Simulation summary

1. α-cristobalite SiO$_2$(101) with a single-silanol density of 4.9 nm⁻², reaction O-AlMe2* + tBuOH → O-AlMe(OtBu)* + CH4 (co-reactant's ligand exchange; following O-H* + AlMe3 → O-AlMe2* + CH4; the grafted Al is bonded to one O and one OH of the surface), calculated in a cell of 1.63 square nanometers: r2SCAN+rVV10 (remark: charges from the smooth valence density) net Bader charge of the reacting Al at the TS 2.39 e, net Bader charge of the reacting C at the TS -0.79 e
2. GeO$_2$ on (001) germanium, Ge atom (bonded to 1 O at 1.80 Å and 2 Ge at 2.59 to 2.62 Å; 0.0 Å from the defect's centre; 0.3 Å into the Ge from the interface) at a Ge dangling bond (backed by two Ge and one O) (charge -1; 0.3 Å into the Ge from the interface) in a stack: PBEsol ΔSCF on HSE06 geometries (remark: atoms' shifts narrowly missed their lab check; one small model of the interface) Ge 2p CLS vs. the average BE inside defect-free Ge -0.54 eV, Ge 2p binding energy shift due to initial-state effects, relative to the line averaged over the germanium interior before the defect is introduced -0.97 eV, Ge 2p final-state shift, referenced to the mean peak position in the interior of the pristine Ge 0.43 eV
3. zinc-blende ZnS(110), with one H2S for each top Zn, a third of them split into SH and H, band of the S-H stretch of weakly hydrogen-bonded SH2 bonded to Zn (the lower in wavenumber of 2 such; one mode per cell) at the reacting site before the step S-H* + MoO2Cl2 → S-MoO2Cl* + HCl, 1.2 nm² cell: PBEsol (remark: not checked against measurements; rough, from few k-points) infrared intensity per cell, sum of the two in-plane polarizations 5000 km/mol
4. bare Al(111) slab, surface Al atom (bonded to 6 Al, and to N of the adsorbate; 0.6 Å above the adsorbate-free surface's top heavy atom; one of 2 alike) beside intact adsorbed Zr(NMe2)4, 0.91 nm⁻² coverage: r2SCAN on r2SCAN+rVV10 geometries ground-state QTAIM charge of Al 0.79 e, Bader charge on Al in the core-hole state, including the charge of the hole -0.35 e